{"compound": "Cd₂Cu₂Pd", "space_group": "#166", "method": "PET-OMat-S (machine-learned potential)", "lowest optical-branch frequency at the BZ center (negative for an imaginary mode) [1/cm]": 82.10}
{"compound": "Al₃NiPt", "space_group": "#156", "method": "PET-OMat-S (machine-learned potential)", "lowest optical-branch frequency at the BZ center (negative for an imaginary mode) [1/cm]": 142.1}
{"compound": "HgMg₂S₂Te", "space_group": "#44", "method": "MACE-MPA-0 (machine-learned potential)", "lowest optical-branch frequency at the BZ center (negative for an imaginary mode) [1/cm]": 46.77}
{"compound": "Ni₃PdPt₂", "space_group": "#10", "method": "MACE-MPA-0 (machine-learned potential)", "lowest optical-branch frequency at the BZ center (negative for an imaginary mode) [1/cm]": 66.18}
{"compound": "Pb₃Se₂SnTe₂", "space_group": "#160", "method": "PET-MAD-S 1.6 (machine-learned potential)", "lowest optical-branch frequency at the BZ center (negative for an imaginary mode) [1/cm]": 24.57}
{"compound": "AlB₂P₂Sb", "space_group": "#156", "method": "PET-OMAD-S (machine-learned potential)", "lowest optical-branch frequency at the BZ center (negative for an imaginary mode) [1/cm]": 93.28}
{"compound": "FeMgSc₂", "space_group": "#123", "system": "+1% (001) biaxial strain", "method": "DFT-r2SCAN", "lowest optical-branch frequency at the BZ center (negative for an imaginary mode) [1/cm]": 138.3}
{"compound": "CMgNi₂Ru", "space_group": "#123", "method": "DFT-HSE06", "lowest optical-branch frequency at the BZ center (negative for an imaginary mode) [1/cm]": 152.9}
{"compound": "HfO₆SrTi₂", "space_group": "#187", "method": "PET-OMat-S (machine-learned potential)", "lowest optical-branch frequency at the BZ center (negative for an imaginary mode) [1/cm]": -403.6}
{"compound": "TiSi", "space_group": "Cmmm", "method": "PET-OMat-S (machine-learned potential)", "lowest optical-branch frequency at the BZ center (negative for an imaginary mode) [1/cm]": 143.6}
{"compound": "HfN₄TiV", "space_group": "#36", "method": "PET-OMat-S (machine-learned potential)", "lowest optical-branch frequency at the BZ center (negative for an imaginary mode) [1/cm]": 72.96}
{"compound": "MnO₂Pt", "space_group": "#166", "method": "SevenNet-0 (machine-learned potential)", "lowest optical-branch frequency at the BZ center (negative for an imaginary mode) [1/cm]": -308.9}
{"compound": "AgInPdZn", "space_group": "#216", "method": "DFT-PBEsol", "lowest optical-branch frequency at the BZ center (negative for an imaginary mode) [1/cm]": 102.8}
{"compound": "Al₂Au₂Ga", "space_group": "#36", "method": "SevenNet-l3i5 (machine-learned potential)", "remark": "doubtful: it relaxed to a cell whose proportions differ from the given one's by over 8%", "lowest optical-branch frequency at the BZ center (negative for an imaginary mode) [1/cm]": 23.36}
{"compound": "C₁₂H₄F₄Cl₂O₂", "space_group": "#2", "system": "at 4 GPa", "method": "rVV10", "lowest optical-branch frequency at the BZ center (negative for an imaginary mode) [1/cm]": 61.02}
{"compound": "O₄SiZn₂-II", "system": "uniaxially strained by -2% along [001]", "experiment": "unstrained O4SiZn2 (phase not stated): size of the birefringence 0.009 (at 589 nm, biaxial form); unstrained O4SiZn2 (willemite, R-3): refractive index 1.69 (at 589 nm, single value)", "method": "DFT-PBEsol", "lowest optical-branch frequency at the BZ center (negative for an imaginary mode) [1/cm]": 103.7, "orientationally averaged electronic relative permittivity εr,∞": 3.482, "n_avg (long-wavelength limit, mean over directions)": 1.866, "extraordinary minus ordinary refractive index": -0.035}